First-principles data

When MnFeGa2 in I4/mmm, No. 139 is calculated with r2SCAN+rVV10, the width of the hyperbolic range of photon energy is 0.00 eV, the chroma C* is 1, the lightness L* is 75, the redness a* is -1, the yellowness b* is 0.0 and the least plasma energy over polarisations is 3.27 eV.
When PrScGe in I4/mmm, No. 139 is calculated with r2SCAN, the width of the hyperbolic range of photon energy is 0.00 eV, the chroma C* is 3, the lightness L* is 74, the redness a* is 3, the yellowness b* is 1 and the least plasma energy over polarisations is 1.49 eV.
We ran r2SCAN on Sc4S3 in Cmmm and found that its width of the hyperbolic range of photon energy is 0.00 eV, its chroma C* is 11, its lightness L* is 80.2, its redness a* is 0.00, its yellowness b* is 11 and its least plasma energy over polarisations is 2.56 eV.
When Y2W2O7 in R3m is calculated with r2SCAN, the width of the hyperbolic range of photon energy is 0.00 eV, the chroma C* is 2, the lightness L* is 44, the redness a* is 1, the yellowness b* is 1.9 and the least plasma energy over polarisations is 0.15 eV.
When La3ZnCl3 in I4_132, No. 214 is calculated with r2SCAN, the width of the hyperbolic range of photon energy is 0.00 eV, the chroma C* is 7, the lightness L* is 53, the redness a* is 7, the yellowness b* is 1.5 and the least plasma energy over polarisations is 0.91 eV.
When BeB2 in Cmcm, No. 63 is calculated with r2SCAN, the width of the hyperbolic range of photon energy is 0.47 eV, the chroma C* is 1, the lightness L* is 66, the redness a* is 1, the yellowness b* is -0.4 and the least plasma energy over polarisations is 2.96 eV.
We ran r2SCAN on TiW8 in I4/mmm, No. 139 and found that its width of the hyperbolic range of photon energy is 0.00 eV, its chroma C* is 3, its lightness L* is 79, its redness a* is 2, its yellowness b* is 2 and its least plasma energy over polarisations is 5.82 eV.
We ran r2SCAN on Sc4Ru7Ge6 in Im-3m, No. 229 and found that its width of the hyperbolic range of photon energy is 0.00 eV, its chroma C* is 1, its lightness L* is 77, its redness a* is 0.00, its yellowness b* is 1 and its least plasma energy over polarisations is 2.26 eV.